First-principles data

CrMnPt6 (space group P4/mmm, no. 123)
functional: GAM
density of states within about 0.2 eV of the Fermi level: 1.187 states/eV per atom
spin polarisation near the Fermi level: 43.50 %
largest spin moment on one atom: 3.951 μB

C3Cr4O (space group Cmmm, no. 65)
functional: DFT-r2SCAN
density of states within about 0.2 eV of the Fermi level: 0.478 states/eV per atom
spin polarisation near the Fermi level: 73.14 %
largest spin moment on one atom: 2.517 μB

Br6MgV (space group R-3, no. 148)
functional: OFR2
density of states within about 0.2 eV of the Fermi level: 0.544 states/eV per atom
spin polarisation near the Fermi level: 99.86 %
largest spin moment on one atom: 1.279 μB

ZrTi2V6 (space group C2/m), at 5 GPa
functional: DFT-r2SCAN
density of states within about 0.2 eV of the Fermi level: 1.441 states/eV per atom

C5CrSi3W (space group P3m1, no. 156)
functional: GAM
density of states within about 0.2 eV of the Fermi level: 0.248 states/eV per atom
spin polarisation near the Fermi level: -0.20 %
largest spin moment on one atom: 2.356 μB

MgSnBi2 (space group P4/mmm), on the lattice of CdSnBi2
functional: LAK
remark: doubtful
density of states within about 0.2 eV of the Fermi level: 0.481 states/eV per atom
mean Fermi velocity: 8.027 10⁵ m/s

Ag2Pd3 (space group P4/mmm, no. 123)
functional: LDA (VWN)
density of states within about 0.2 eV of the Fermi level: 0.859 states/eV per atom

Al3Co2Fe2Si (space group P4/mmm, no. 123), ε = +2% along [001], all other strain components zero
functional: DFT-r2SCAN
density of states within about 0.2 eV of the Fermi level: 0.612 states/eV per atom
spin polarisation near the Fermi level: -40.41 %
largest spin moment on one atom: 0.532 μB

CdHg2La (space group Fm-3m, no. 225)
functional: DFT-PBEsol
remark: doubtful
density of states within about 0.2 eV of the Fermi level: 0.391 states/eV per atom
mean Fermi velocity: 9.197 10⁵ m/s

Al4NAs3 (space group Amm2), at 2 GPa
functional: DFT-PBEsol
density of states within about 0.2 eV of the Fermi level: 0.134 states/eV per atom

AsSc4Se4 (space group C2/m, no. 12), lattice parameters set to Sc4AsTe4 values
functional: TPSS
density of states within about 0.2 eV of the Fermi level: 0.409 states/eV per atom

Nb2Ru3Ti3 (space group Cmmm, no. 65), [010]–[100] shear strain: +3%
functional: v2-sregTM
density of states within about 0.2 eV of the Fermi level: 0.733 states/eV per atom

GeRh8 (space group I4/mmm, no. 139), +3% equibiaxial strain in (110)
functional: HISS
density of states within about 0.2 eV of the Fermi level: 0.783 states/eV per atom

CCa6Mg2N (space group P4/mmm, no. 123), P = 1 GPa
functional: DFT (LDA)
density of states within about 0.2 eV of the Fermi level: 0.899 states/eV per atom

AgPd2Zn (space group Fm-3m, no. 225), lattice parameters set to MgPd2Zn values
functional: DFT-PBEsol
density of states within about 0.2 eV of the Fermi level: 0.197 states/eV per atom
mean Fermi velocity: 9.114 10⁵ m/s

PtPd3Ni4 (space group I4/mmm), +1.5% biaxial strain in the (001) plane
functional: TM
density of states within about 0.2 eV of the Fermi level: 1.296 states/eV per atom
spin polarisation near the Fermi level: -72.25 %
largest spin moment on one atom: 0.803 μB